DFT results

When the recoil ejection of AlF2 from the surface of amorphous Al2O3 bearing OH, reconstructed and then loaded with 5.4 HF per square nanometre (collective outward-normal kick to AlF2, 2 Al-O and 1 Al-F surface bonds, Al 1.29 Å below the highest atom, 1.11 nm² cell, 0 K) is calculated with r2SCAN (remark: a learned potential made the glass; on a coarse k-mesh that may miss the band edges), the computed electronic band gap of the surface slab before the recoil impulse is 4.63 eV.
When Al incorporated on the Hf sublattice adjacent to Al incorporated on the Hf sublattice in monoclinic HfO2 (P21/c, monoclinic) (spin magnetic moments of 0 and 1 μB in charge states 0 and -1, respectively, metastable in charge state -1) is calculated with r2SCAN (remark: one charge is never the lowest (negative U)), the mass-weighted displacement ΔQ between charge states 0 and -1 is 4.75 amu^½ Å and the largest atomic displacement between the 0 and -1 charge states is 0.51 angstrom.
When the band of the bend of CH bonded to two C and two Mo (mixed with the C-C stretch of CH bonded to two C and two Mo; the 3rd highest in wavenumber of 7 such; 2 modes per cell) at the reacting site before the step C5H5* → C5H4* + H* (earlier: Cp is adsorbed alone) on pristine Mo(110) slab (1.1 nm² per periodic cell) is calculated with r2SCAN+rVV10 (remark: such values missed their lab check in r2SCAN+rVV10), the lowest harmonic normal-mode frequency within the band is 1223 cm-1 and the harmonic frequency ω of the band's highest-frequency mode is 1246 cm-1.
We ran LDA on r2SCAN+rVV10 geometries on a polar Pca2_1 HfO2(001) slab between the Zr faces of two ZrN(111) electrodes shorted together (film thickness 8 cation planes, misfit strain taken up by rock-salt ZrN, sharp interfaces, no domain walls, P measured from cubic fluorite) (remark: not checked against measurements; the electrode is strained by up to 6.9%) and found that its out-of-plane E-field in the film (negative if depolarizing) is -1.9 MV/cm.
When Pd incorporated on the Zn sublattice in ordered ZnSe0.25S0.75 (P-43m, cubic) (atomically ordered alloy) is calculated with HSE06, the PL FWHM (300 K, electron capture, initial charge 0) is 0.31 eV.
When a Ga dangling bond (backed by three N) near the interface of SiO2 on the polar faces of GaN (0.7 Å into the GaN from interface 1, the Ga face, (0001), of GaN against SiO2, total charge 0, reaction: among the atoms of Ga-F + H2O, a step that breaks Ga-F, Ga-O and Ga-O and forms Ga-O, Ga-O and Ga-F) is calculated with r2SCAN (remark: one path at one site in one model; a more direct path may be much lower; not checked against measurements), the E_TS − E_IS is 0.20 eV and the back-reaction barrier, E_b,rev is 1.66 eV.
When the gas-phase dissociation Y(iPr-fmd)3 → Y(iPr-fmd)2 + iPr-fmd (iPr-fmd: N,N'-diisopropylformamidinato) is calculated with r2SCAN-D4//ωB97X-D3(BJ) (remark: not checked against measurements), the bond dissociation energy D_0 is 4.97 eV.
When the reaction Ge-Se + NH3 → Ge-NH2 + H-Se of one molecule with one Ge-Se bond in GeSe with an amorphous structure (site-averaged over 3 representative bonds) is calculated with r2SCAN on r2SCAN+rVV10 geometries (remark: barely checked against measurements; a learned potential made the glass; probably about 0.2 eV too low, to judge by coupled cluster on molecules; many such bonds gave no path; at some sites the attacked bond doesn't fully break; a higher saddle may lie on the way; at some sites a higher saddle may lie on the way), the TS energy (relative to the isolated molecule and bare glass) is 1.95 eV.